DFT results

monoclinic ZrO2 (P21/c), La on Zr's site next to interstitial H, charge +1, spin 1/2, about C1 symmetry | r2SCAN on HSE06 geometries (remark: a lower, rearranged state exists) | total hydrogen spin population: 0.00 electrons | total lanthanum spin population: 0.03 electrons | total oxygen spin population: 1.00 electrons | total zirconium spin population: -0.03 electrons
C-type yttrium oxide, defect pair of a H interstitial and a H interstitial (H_i–H_i), charge +1, spin 1/2, about C1 symmetry | HSE06 (remark: this charge is never the stable one) | total hydrogen spin population: 0.60 electrons | total oxygen spin population: 0.40 electrons | total yttrium spin population: 0.00 electrons